Computed values

compound & case & functional & hopping barrier ΔEm for the shortest site-to-site jump (3.25 Å) [eV] \\
\hline
rocksalt sodium fluoride & F diffusion via vacancies, q = +1 & DFT-r2SCAN & 0.85 \\